Calculated properties

Task: estimate the r²SCAN result for LuNaO2 [I4_1/amd] (remark: without LO-TO splitting).
Answer: highest phonon wavenumber at q = 0 (without LO–TO splitting) 439 cm^-1

Q: What does r²SCAN give for CaO6SnSr3 [R-3c]?
A: The net magnetization is 0.00 μ_B/atom.

Task: estimate the VASP (PBE) result for GaIn3As4 on GaInAs2 at −1.2% strain, cation first (remark: positive if it keeps its carrier in the second material).
Answer: valence-band discontinuity ΔEV -0.0432 eV and CB offset -0.0625 eV

Q: What does r²SCAN give for Na2NiO2 [Cmc2_1] (metal: Na)?
A: The reductive stability limit versus sodium metal is 0.61 V, the Na capacity of the first reduction step is 392 mAh/g, the oxidative decomposition voltage relative to sodium metal is 1.29 V and the gravimetric capacity from sodium released in the initial oxidation step is 98 mAh/g.

Q: What does r²SCAN give for Ge4Si2V3 [C222]?
A: The atomic volume is 13.8 Å³ per atom.

Q: What does r²SCAN give for HInO5S [Cc]?
A: The crystal density is 3.86 g/cm3, the energy above the lowest-energy combination of other phases is -15 meV atom⁻¹ and the cohesive energy per atom is 4.29 eV per atom.

Task: estimate the HSE06 result for RbGaO [I-4m2].
Answer: calculated smallest direct gap 1.32 eV

Q: What does PBEsol give for GaAs with a thickness of 0.5 µm and a doping concentration of 2 × 10¹⁵ cm⁻³?
A: The formation energy with respect to the binary compounds is 0.0 meV atom⁻¹.